Calculated properties

When substitutional magnesium in tetragonal In [I4/mmm] (1 in 27) is calculated with PBEsol, the ΔE_sub is -0.17 eV.